First-principles data

| formula | case | method | remark | mean initial-state S 2p binding-energy shift (relative to the mean line inside the monolayer MoS2) [eV] | lowest initial-state S 2p binding-energy shift (relative to the mean line inside the monolayer MoS2) [eV] | highest initial-state S 2p binding-energy shift (relative to the mean line inside the monolayer MoS2) [eV] |
|---|---|---|---|---|---|---|
| single-layer MoS2 with an amorphous Al2O3 overlayer | model's 32 S atoms bonded to three Mo in the monolayer MoS2 in a stack | PBEsol on HSE06+D3(BJ) geometries | atoms' shifts narrowly missed their lab check; one small model of the interface | 0.00 | -0.08 | 0.13 |